Compound; Functional; Work of separation [J/m²]; Shortest distance across [Å]; Contact potential [eV]
orthorhombic HfTe₅(010) on a hexagonal SrAg₅(101̄0) substrate; r2SCAN+rVV10; 0.958; 2.59; 1.34